clean ruthenium (0001) surface, pentakis(dimethylamido)tantalum adsorbed on a full inhibitor layer of butanethiol (bound by BuSH → C4H9S* + ½ H2; 5.7 per nm²), 1.57 nm² cell, gas at 10 Pa by transition-state theory on rev-vdW-DF2//r²SCAN+rVV10 (remark: not checked against measurements; with estimated vibrations) -> log10 of the equilibrium fractional coverage by the intact molecule, ignoring reactions (250 °C) -11.2
a-Si₃N₄ with 4.3 NH₂/nm² and 4.3 NH/nm², 2,2,6,6-tetramethyl-3,5-heptanedione (enol) adsorbed, 2.33 nm² cell, gas at 10 Pa by transition-state theory on optB88-vdW//r²SCAN+rVV10 (remark: not checked against measurements; one patch of a glass that a learned potential made; the slab has a lower form) -> log10 of the equilibrium fractional coverage by the intact molecule, ignoring reactions (250 °C) -5.0
clean tungsten (110) surface, MoCl5 adsorbed on a full inhibitor layer of 2,2,6,6-tetramethyl-3,5-heptanedione (enol) (bound by Hthd → C11H19O2* + ½ H2; 1.3 per nm²), 1.48 nm² cell, gas at 10 Pa by transition-state theory on rev-vdW-DF2//r²SCAN+rVV10 (remark: not checked against measurements; with estimated vibrations) -> log10 of the equilibrium fractional coverage by the intact molecule, ignoring reactions (400 °C) 0.0
methylated a-SiO₂ (SiOCH model) with 2.8 Si-CH₃ and 1.4 OH per nm², pyridine adsorbed, 1.45 nm² cell, gas at 10 Pa by transition-state theory on r²SCAN+rVV10 (remark: not checked against measurements; one patch of a glass that a learned potential made; the slab may have a lower form) -> log10 of the equilibrium fractional coverage by the intact molecule, ignoring reactions (250 °C) -5.0